r²SCAN+rVV10 gives the reaction O-Hf(C5H5)(NMe2)2* + O3 → O-Hf(C5H5)(NMe2)(NMeCH2-OOOH)* (oxidant's insertion; following O-H* + HfCp(NMe2)3 → O-Hf(C5H5)(NMe2)2* + HNMe2; the grafted Hf is bonded to one O of the surface) on α-cristobalite SiO2(101) with 4.9 single silanols per nm² (1.63 nm² cell) (remark: not checked against measurements) a reaction energy relative to the separated reactants of -2.72 eV. HSE06//r²SCAN+rVV10 gives the removal of one surface atom as ZnF2(g) on structurally rearranged OH-functionalized amorphous InGaZnO4 that has adsorbed 5.2 HF molecules per square nanometer (1.16 nm² cell) (remark: not checked against measurements; a rebuilt layer, which a real surface needn't reach; an upper bound; one patch of a glass that a learned potential made) a removal energy of the most easily removed site found, with surface species providing any ligands of 2.93 eV. TASK on r²SCAN geometries gives InP (F-43m) with Si on 6.25% of the In sites (1.2×10²¹ cm⁻³) (periodic array of neutral dopants, at the undoped r2SCAN+rVV10 lattice, no spin-orbit coupling) (remark: not checked against measurements) a ratio of free-electron concentration to dopant concentration of 1. transition-state theory on optB88-vdW//r²SCAN+rVV10 predicts that the reaction HfCl4 → HfCl3* + Cl* at a full inhibitor layer of butylamine (bound by BuNH2 → C4H10N* + ½ H2; 2.5 per nm²), less one molecule per cell, on bare Ru(0001) (1.57 nm² cell, gas at 10 Pa) (remark: not checked against measurements; with estimated vibrations) has an Arrhenius activation energy of the reaction from the adsorbed state at 250 °C of 0.22 eV, a decadic logarithm of the rate coefficient in s⁻¹ for reaction out of the adsorbed state at 250 °C of 11.0, a log10(k_−1/s⁻¹) for the reverse step at 250 °C of 11.9 and a log10 of the site-normalized forward reaction rate in s⁻¹ at 250 °C, treating the reaction as irreversible of 4.1. RPBE on r²SCAN geometries predicts that a substitutional Li impurity at the Ta site (Li_Ta) in Ta2N (P-31m, no. 162) (rich limits set by the pure elements or spontaneous vacancies, ignoring other compounds) (remark: not checked against measurements) has a dissolution energy of Li from bulk Li (Ta-rich) of 0.78 eV and a dissolution energy of Li from bulk Li (N-rich) of -0.40 eV. r²SCAN+rVV10 on rev-vdW-DF2 geometries predicts that an ordered monolayer of the phosphonic acid C6H2F5O3P (R-PO(OH)2 → RPO3H* + ½ H2, R = pentafluorophenyl) on adsorbate-free Cu(111) surface (remark: this kind of calculation missed its lab check) has a surface coverage that minimizes the energy per molecule (out of 2.6, 3.04 and 3.64) of 3.64 molecules/nm². ωB97M-V//ωB97X-D3(BJ) predicts that the gas-phase dissociation RuEt(CO)⁺ (rearranged) → Ru(CO) + C2H5⁺ (remark: not checked against measurements; a ground state's spin is unsure) has an E_diss at 0 K of 3.47 eV. HSE06 (relaxed in HSE06) gives V_O in a-Ga-Zn-O (Ga:Zn = 5:1) (174-atom sample no. 3, Fermi level at the conduction band minimum, against ½O2) (remark: a learned potential made the glass; not checked against measurements; corrected for the glass's own relaxation) a ΔEf of the most stable configuration among the sites, q = +2 of 3.20 eV. transition-state theory on r²SCAN+rVV10 predicts that the reaction GaCH3(g) + H* → GaH(CH3)* (insertion in a surface bond) at a surface Si atom on H-covered Si(110) (1.25 nm² cell) (remark: not checked against measurements) has a log10 of the rate constant (s⁻¹) for reaction from the adsorbed state at 800 °C of 9.9. ωB97M(2)//PBE0-D3(BJ) gives the gas-phase reaction InMe3 + HF → InMe2F + CH4 (remark: not checked against measurements; the barrier from the reactants' complex may be much higher) a Δ‡H (one step, 298 K, from separated reactants) of 4.9 kJ mol⁻¹. r²SCAN ΔSCF predicts that a Zn atom (neighbours O at 1.91, 1.92, 1.96 and 2.02 Å; nearest metal In at 3.08 Å) in amorphous multicomponent oxide with In, Ga and Zn cations in a mole ratio of 3:1:2 (defect-free, quenched sample 5) (remark: not checked against measurements; a learned potential made the glass) has a Zn 2p BE shift vs. mean Zn BE of the defect-free film of -0.27 eV. optB88-vdW//rev-vdW-DF2 gives the reaction CHCHCHCHC* → CHCCHCHC* + H* on Al-terminated γ-TiAl(110) (remark: the same calculation in rev-vdW-DF2 missed its lab check; the surface itself rearranges) an energy barrier for the surface reaction from the adsorbed initial state of 1.44 eV.